Calculated properties

crystal & case & method & remark & distance between the attacked Ga and the leaving O [Å] & d(Ga–N) between the attacked atom and the N from the molecule [Å] & N–H distance (N from the molecule, H the transferred atom) [Å] & distance of the transferred hydrogen atom from the leaving oxygen atom [Å] \\
\hline
Ga2O3 in non-crystalline form & reaction Ga-O + NH3 → Ga-NH2 + H-O of one molecule with one Ga-O bond, at one 1.79 Å bond picked for a low transition state and for a low product, with the attacked Ga bonded to 4 O, and the leaving O to 2 Ga at an angle of 103° to the bond, at the transition state & r²SCAN+rVV10 & a learned potential made the glass; other bonds change too; the attacked bond doesn't fully break & 3.24 & 1.89 & 2.52 & 0.97 \\